First-principles data

Crystal; Space group; Case; Functional; Result
TiTa2Ru8Al7; Cmmm; (010) surface; the study of adsorption in HSE06+D4 (starting from r2SCAN's structures); "adsorption energy of H by HSE06+D4 -0.27 eV; adsorption energy of CO by HSE06+D4 -0.72 eV; adsorption energy of H less that of CO by HSE06+D4 0.45 eV"
double perovskite Ba2NiMoO6; Fm-3m; (210) surface; r2SCAN+U; surface energy 1.14 J/m2